Calculated properties

At the HSE06 level, the point defect B_i× in PuOsB4 (Cmmm) (24-atom supercell, elemental reference states) (remark: not the ground state; doubtful: it includes the strain energy of another functional's geometry) shows a formation energy E_f of 3.90 eV.

At the LDA level, the point defect Ga_i× in Ga3Al3As4Sb2 (Pmm2) (24-atom supercell, elemental reference states) (remark: doubtful: it includes the strain energy of another functional's geometry) shows a formation energy E_f of 1.73 eV.

According to r²SCAN, the point defect In_Al× (3-fold site) in In4Al2N5As (Cm) (36-atom supercell, elemental reference states) has a formation energy E_f of 2.19 eV.

According to r²SCAN, the point defect Vac_Ca× in CaLaRh2 (P4/mmm) (32-atom supercell, elemental reference states) has a formation energy E_f of 2.61 eV.

According to BEEF-vdW, the point defect Vac_Ag× in AgCu2 (Fd-3m) (24-atom simulation cell, Ag-rich chemical potentials) has a formation energy E_f of 1.22 eV.

At the r²SCAN+D3(BJ)-ATM+SOC level, the point defect Ti_In× in Hf2TiInC (P4/mmm) (30-atom supercell, elemental reference states) (remark: doubtful: it includes the strain energy of another functional's geometry) shows a formation energy E_f of 0.84 eV.

At the SCAN+rVV10 level, the point defect B_i× in Ta4Nb2C3 (P3m1) (36-atom supercell, elemental reference states) (remark: doubtful: it includes the strain energy of another functional's geometry) shows a formation energy E_f of -0.35 eV.

According to PBEsol, the point defect Vac_Si× in Hf4SiC2 (P21/m) (28-atom supercell, elemental reference states) has a formation energy E_f of 2.86 eV.

At the rVV10 level, the point defect H_i× in CdSn7O8 (Pmm2) (32-atom supercell, elemental reference states) shows a formation energy E_f of 0.09 eV.

According to PBEsol, the point defect Vac_La× in La2ScPd4Si3 (P-4m2) (30-atom supercell, elemental reference states) has a formation energy E_f of 3.87 eV.

At the HSE06 level, the point defect Vac_Ga× in Ti4GaC2 (Cmcm) (42-atom supercell, elemental reference states) (remark: doubtful: it includes the strain energy of another functional's geometry) shows a formation energy E_f of 2.81 eV.

At the r²SCAN level, the point defect Vac_Te× (site 6 of 6) in CdHgZnTe3 (P3m1) (36-atom supercell, elemental reference states) shows a formation energy E_f of 2.29 eV.

At the PET-MAD-S 1.6 (machine-learned potential) level, a neutral Zn vacancy in Zn2Ga3Al6 (R-3m) (44-atom cell, from the pure elements) shows a formation energy E_f of 0.46 eV.

At the r²SCAN level, the point defect In_i× in In5GaSe3S3 (P1) (36-atom supercell, elemental reference states) (remark: doubtful: it includes the strain energy of another functional's geometry) shows a formation energy E_f of 1.84 eV.

At the SevenNet-l3i5 (machine-learned potential) level, the point defect Vac_Au× in Rb4Au2O (C2/m) (35-atom supercell, elemental reference states) shows a formation energy E_f of 0.31 eV.

At the PET-OMAD-S+D3(BJ) (machine-learned potential) level, a neutral Sc vacancy in Sc2GaAl2N5 (R-3m) (40-atom cell, from the pure elements) shows a formation energy E_f of 9.44 eV.